Computed values

Formula & Space group & Case & Functional & Remark & Workfunction [eV] \\
\hline
Sc3Ru2Ir & P-3m1 & (10-10) surface, 3.9 Å film & HSEsol & - & 2.69 \\
CoNi3Cu4 & R3m & (11-20) surface, 6.2 Å film & PBEsol & - & 4.61 \\
YAg2Al & Fm-3m & (110) surface, 4.8 Å film & LDA & - & 3.13 \\
Mg$_6$In$_2$Ga intermetallic & P-62m, no. 189 & (10-10) face, 20.8 Å film & HSE06 & - & 3.94 \\
NiSn$_2$ intermetallic & Pnma, no. 62 & (0 1 0) face, 8.0 Å film & PBEsol & - & 4.44 \\
Nb$_4$W$_3$Mo$_4$ intermetallic & C2/m, no. 12 & (1 1 0) face, 4.4 Å film & r²SCAN+SOC & - & 4.22 \\
Hf$_3$RhPd$_2$Al$_3$ intermetallic & - & thin film exposing the (10-10) face, about 12 Å thick (on the ordered crystal's own axes), with Ag for the outermost Pd & r²SCAN & - & 3.95 \\
CaCu4Zn2 & I4/mmm & (101) surface, 11.7 Å film & PBEsol & - & 4.47 \\
Ca$_6$IrAg$_5$ intermetallic & Cmmm, no. 65 & (1 0 0) face, 7.6 Å film & HSE06 & doubtful & 2.92 \\
zinc indium selenide & - & Li on the Zn site (LiZn) in a sheet, 1 in 4 & r²SCAN & doubtful & 6.79 \\
HfPdNiAl intermetallic & P-6m2, no. 187 & (11-20) face, 6.2 Å film & r²SCAN & - & 4.45 \\
Sc$_2$Co$_2$Zn intermetallic & Immm, no. 71 & (1 0 0) face, 5.9 Å film & PBEsol & - & 4.05 \\
zirconium iron silicide (Zr$_2$Fe$_3$Si) & P6$_3$/mmc, no. 194 & (10-10) face, 8.5 Å film & r²SCAN & - & 3.87 \\
Ru$_5$Rh intermetallic & - & thin film exposing the (100) face, about 12 Å thick ({10-11} on the underlying hexagonal axes) & HSE06 & - & 5.13 \\
ScCuIn intermetallic & P6$_3$/mmc, no. 194 & (11-20) face, 9.0 Å film & HISS & - & 4.35 \\
MoCoNi intermetallic & P3m1, no. 156 & (11-20) face, 3.9 Å film & rev-vdW-DF2+SOC & - & 4.57 \\